Calculated properties

Hf2SnSiO8 (space group I-4m2, No. 119) | MACE-MPA-0 (machine-learned potential) | formation energy -2.91 eV per atom
NbRh (space group P4/mmm) | AM05 | formation energy -0.43 eV per atom